Simulation summary

crystal  space group  case  functional  remark  result
amorphous In-Ga-Zn oxide (In:Ga:Zn = 2:3:1)  -  O atom (bonded to 1 In and 2 Ga; 4.00 Å from the defect) at an O vacancy holding one H (charge +1; as H on metal; the missing O was bonded to 1 In, 1 Ga and 1 Zn; nearest metals In at 1.7 Å, Zn at 2.1 Å, Ga at 2.4 Å, In at 3.2 Å and In at 3.4 Å)  LAK on r2SCAN geometries  such values missed their lab check; a learned potential made the glass; includes a lasting rearrangement of the glass  ¹⁷O quadrupole coupling constant (C_Q) 3.74 MHz
rhenium (Re)  P6$_{3}$/mmc  vacancy-mediated calcium diffusion, on the Re sublattice, in a pair with one Re vacancy  RPBE on r2SCAN geometries  not checked against measurements  migration barrier in all three dimensions 1.78 eV; peak energy of the highest impurity–vacancy exchange step, measured from the most strongly bound impurity–vacancy pair 0.01 eV
zinc-blende ZnS  F-43m  Sb on Zn's site  DD-RSH-CAM  -  ZPL position for hole capture by a center of charge 0 2.71 eV; Franck-Condon shift d$_{FC}$ for capture of a hole by a center of charge 0 0.67 eV; mean phonon energy of the q → q + 1 hole-capture transition with q = 0 25 meV; S (Huang–Rhys, lower bound) for h⁺ capture at q = 0 26.7; classical activation energy for non-radiative capture of a hole by the defect with charge 0 1.55 eV; luminescence peak if a centre of charge 0 captures a hole radiatively 2.04 eV
IGZO (InGaZnO$_{4}$)  P2/m  complex of an oxygen monovacancy and a zinc-on-gallium antisite (V$_\text{O}$–Zn$_\text{Ga}$), Ga and Zn ordered in rows, charge 0, spin 1/2, on the O site with 2 Ga and 2 Zn at a mean 1.99 Å, about Cs symmetry, nucleus: Zn with 4 O at 1.97 to 2.12 Å, part of the defect, 3.35 Å from the atom with the most spin  r2SCAN on HSE06 geometries  this charge is never the stable one; the isotropic part lacks core polarization  ⁶⁷Zn Fermi contact parameter a 57.6 MHz; ⁶⁷Zn dipolar hyperfine coupling T (A∥ = a$_{iso}$ + 2T) 3.63 MHz
otherwise H-covered Si(001)-2×1  -  band of the Ge-C stretch of CH3 bonded to Ge (one mode per cell) at the reacting site after the step SiH3CH3(g) → SiH3* + CH3* (at the two atoms of one dimer (bare Ge and bare Ge)), 2.4 nm² cell  rev-vdW-DF2  the product may have lower forms  average length of the bonds undergoing the stretching vibration 1.983 Å
S on O's site near the interface of amorphous HfO2 on monolayer WS2  -  1.3 Å into the amorphous HfO2 from interface 1, at a site bonded to 3 Hf  HSE06+D3(BJ)  one site in one model; includes a wider rearrangement of the stack; this method missed its lab check  defect level (+2/0) above the valence band edge of monolayer WS$_{2}$ 0.66 eV; trap depth ε(+2/0) below the monolayer WS$_{2}$ CBM 1.41 eV; thermodynamic transition level ε(+2/0) relative to the valence band maximum of amorphous HfO$_{2}$ 1.93 eV; thermodynamic transition level (+2/0), energy below the conduction band minimum of amorphous HfO$_{2}$ 3.63 eV
bare Rh(111) surface  -  ordered monolayer of the carboxylic acid C7H6O2 (R-COOH → RCOO* + ½ H2, R = phenyl), grafting density 4.02 molecules/nm², 2 per simulation cell  rev-vdW-DF2  not checked against measurements  monolayer formation energy per molecule from the uncoated substrate and the vapor (negative values favorable) -1.20 eV; reaction energy per unit area relative to the uncoated surface and gas-phase molecules (negative = favorable) -4.8 eV/nm²; work function of the surface without the monolayer 5.45 eV
gas-phase reaction Ni(CH$_{2}$CHCH$_{2}$)$_{2}$ + HBr → Ni(CH$_{2}$CHCH$_{2}$)Br + CH$_{3}$CHCH$_{2}$  -  -  ωB97X-D3(BJ)  -  internuclear separation of the reacting Ni–C bond in the first reactant 1.97 Å; Mayer bond order of the reacting Ni-C bond in the first reactant 1.75; net charge on the Ni atom in reactant 1 by Hirshfeld partitioning 0.10 e; reacting H-Br bond distance in reactant 2 1.42 Å; Mayer bond index for the H-Br bond that reacts in the second reactant 0.99
barium-doped Hf$_{0.5}$Zr$_{0.5}$O$_{2}$ in the polar Pca2_1 phase, Ba on 6.25% of cation sites with compensating V_O on 3.12% of O sites  -  film orientation (111), +2% biaxial strain, single quasi-random Hf$_{15}$Zr$_{15}$Ba$_{2}$O$_{62}$ supercell, lowest unconstrained path located for switching 32 formula units  PBEsol  not checked against measurements; the polar phase is strongly distorted; may be too low  switching barrier E$_{b}$ 39.4 meV per formula unit
amorphous phase of In-Ga-Zn-O with 10:1:1 cation stoichiometry  -  In atom (with a share of the trapped electrons; neighbours O at 2.17, 2.20, 2.25 and 2.27 Å; nearest metal In at 2.98 Å; 1.91 Å from the defect) at an O vacancy holding one H (charge -1; as H on metal; the missing O was bonded to 4 In; nearest metals In at 1.7 Å, In at 1.9 Å, In at 2.6 Å, In at 2.6 Å and In at 4.0 Å)  r2SCAN ΔSCF  not checked against measurements; a learned potential made the glass; it may ionize in a larger cell; metals trap two of the electrons, and in HSE06 such forms are almost never as stable as charge +1; without the cell's charged background, about 0.2 eV higher per unit of positive charge  In 3d core-level binding energy shift relative to the In average in the defect-free film -0.13 eV
niobium nitride (NbN)  P$\bar{6}$m2  substitutional beryllium on the niobium site (Be$_\text{Nb}$), Δμ$_{i}$ ≤ 0 and vacancy E$_{f}$ ≥ 0 as the only bounds on the rich limits, no limits from other compounds  r²SCAN  not checked against measurements  heat of solution of bulk beryllium at the Nb-rich limit 3.64 eV; heat of solution of bulk beryllium at the N-rich limit 0.98 eV
amorphous In-Ga-Zn oxide (In:Ga:Zn = 5:1:3)  -  In atom (bonded to 4 O; 3.31 Å from the defect) at interstitial H (charge -1; as a hydroxyl; nearest metals Zn at 2.5 Å, Zn at 2.8 Å, In at 2.8 Å, In at 2.8 Å and Zn at 2.8 Å)  r²SCAN  not checked against measurements; a learned potential made the glass; it may ionize in a larger cell; metals trap two of the electrons, and in HSE06 such forms are almost never as stable as charge +1; includes a lasting rearrangement of the glass; without the cell's charged background, about 0.2 eV higher per unit of positive charge; with the core hole its sign may differ  ΔE$_{B}$(In 1s, initial state) with respect to the pristine-film In average 0.50 eV; In 1s binding energy shift in the initial-state approximation, relative to the same atom without the defect 0.19 eV
amorphous SiO$_{2}$ surface at a coverage of 4.1 F atoms per nm²  -  C atom (bonded to H, C and N; one of 2 alike) of intact adsorbed imidazole, adsorbate coverage of 0.69 per nm²  PBEsol ΔSCF on r2SCAN+rVV10 geometries  not checked against measurements; one small patch, and a learned potential made the glass; the surface is metastable, as it has a lower form  core-level C 1s binding-energy shift (relative to C bonded to H, C and N in gaseous imidazole, a mean over 2 such atoms) 1.01 eV
an α-In2Se3-type monolayer of Al2SSe2 (Se-Al-S-Al-Se from the bottom)  -  relaxed from a polar start, fourfold metal below and sixfold above  r2SCAN+rVV10  not checked against measurements  VB edge position at Γ relative to E$_{vac}$ on the upper side -6.855 eV; vacuum-aligned CBM at M (top-side vacuum reference) -4.807 eV
SiH$_{3}$Cl* → SiH$_{2}$Cl* + H* on the Si-terminated CoSi$_{2}$(111) surface with 1.3 iPr-amd/nm² preadsorbed  -  1.49 nm² cell, iPr-amd: N,N'-diisopropylacetamidinate  rev-vdW-DF2  not checked against measurements  reaction energy relative to isolated adsorbed species, without coadsorbate interactions -0.96 eV
amorphous In-Ga-Zn oxide (In:Ga:Zn = 2:1:3)  -  O atom (bonded to 2 In and 2 Zn; 3.80 Å from the defect) at interstitial H (charge +1; as a hydroxyl; nearest metals Zn at 2.4 Å, Zn at 2.4 Å, In at 2.5 Å, In at 2.6 Å and In at 2.7 Å)  HSE06 on r2SCAN geometries  such values missed their lab check; a learned potential made the glass  ¹⁷O quadrupole coupling constant (C_Q) 2.11 MHz
amorphous ternary oxide containing indium and zinc in a mole ratio of 5 to 1  -  In atom (bonded to 6 O; to 5 O without the defect; 2.86 Å from the defect) at interstitial H (charge -1; as a hydroxyl; nearest metals In at 2.5 Å, In at 2.5 Å, In at 2.6 Å, In at 2.9 Å and In at 2.9 Å)  r²SCAN  not checked against measurements; a learned potential made the glass; the structure isn't a minimum in HSE06; it may ionize in a larger cell; metals trap two of the electrons, and in HSE06 such forms are almost never as stable as charge +1; includes a lasting rearrangement of the glass; without the cell's charged background, about 0.2 eV higher per unit of positive charge; with the core hole its sign may differ  ΔE$_{B}$(In 1s, initial state) with respect to the pristine-film In average -0.06 eV; In 1s binding energy shift in the initial-state approximation, relative to the same atom without the defect -0.13 eV
nitrogen vacancy with an added oxygen atom near the interface of Si$_{3}$N$_{4}$ deposited on the polar faces of Al$_{0.25}$Ga$_{0.75}$N  -  interface 2 between Al$_{0.25}$Ga$_{0.75}$N (N face, (000$\bar{1}$)) and amorphous Si$_{3}$N$_{4}$, 1.4 Å into the Si$_{3}$N$_{4}$  HSE06  one site in one model; not checked against measurements  O binding energy at fixed charge state q = +1 (free-atom reference, positive = bound) 7.53 eV; O binding energy at fixed charge state q = 0 (free-atom reference, positive = bound) 7.15 eV; O binding energy at fixed charge state q = -1 (free-atom reference, positive = bound) 7.06 eV; O binding energy E$_{b}$ (free-atom reference, E$_{F}$ at the Al$_{0.25}$Ga$_{0.75}$N VBM, positive = bound) 7.53 eV; BE w.r.t. free O atom (positive = bound, midgap E$_{F}$ in Al$_{0.25}$Ga$_{0.75}$N) 7.53 eV; binding energy with respect to free atomic oxygen for a Fermi level at the Al$_{0.25}$Ga$_{0.75}$N conduction-band edge (positive means favourable) 7.06 eV
IrO$_{2}$/Ir(100)  -  -  rev-vdW-DF2  -  shortest bond from adsorbate Ir to surface Ir 2.60 Å; shortest adsorbate-to-substrate O–Ir bond distance 1.96 Å; Ir–O bond length in the adsorbate 1.87 Å
hydroxylated anatase TiO2(001), with 4.7 terminal OH per nm²  -  C atom (bonded to N and 2 C; C-N 1.35 Å, C-C 1.40 to 1.41 Å) of intact adsorbed benzotriazole, coverage 0.78 per nm²  HSE06 ΔSCF on r2SCAN+rVV10 geometries  not checked against measurements; the real surface's full reconstruction is left out  core-level C 1s binding-energy shift (relative to C bonded to N and 2 C in gaseous benzotriazole, 1.36, 1.39 and 1.41 Å from its heavy neighbours) -0.03 eV
bare Ni(111)  -  etch step CHF3(g) → CHF2 (on 1 Ni) + F (on 3 Ni) (CHF3 breaking its C-F bond), 0.83 nm² cell  rev-vdW-DF2//r2SCAN+rVV10  not checked against measurements  E$_{ads}$ of the reactant prior to reaction (more negative = stronger binding) -0.13 eV; reaction energy from the separated reactants to the product -0.06 eV
bare hexagonal La2O3(0001)  -  surface O atom (bonded to 4 La; 0.9 Å below the adsorbate-free surface's top heavy atom) beside reacted SiMe3Cl (split into C3H9Si (on O) and Cl (on La)), coverage 0.83 per nm²  r2SCAN on r2SCAN+rVV10 geometries  other products may be lower  Bader atomic charge q(O) in the electronic ground state -1.35 e
P-site vacancy close to the HfO$_{2}$/InP(001) interface (In-terminated substrate)  -  8.0 Å deep in InP, measured from interface 1 (upper cation-terminated (001) face of InP against HfO$_{2}$), 4 In neighbours  r²SCAN  one site in one model; a metastable level in HSE06; the same calculation in HSE06 missed its lab check  ε(0/-1) − E$_{VBM}$, InP 0.67 eV
SiH3SiH2SiH2 adsorbed on Si-terminated TaSi2(10-12) precovered with 11.8 Si per nm²  -  1.53 nm² cell  optB88-vdW//rev-vdW-DF2  the same calculation in rev-vdW-DF2 missed its lab check on clean surfaces; an adsorbed state may be short-lived  adsorption energy relative to that on the clean surface (positive = destabilized) 0.24 eV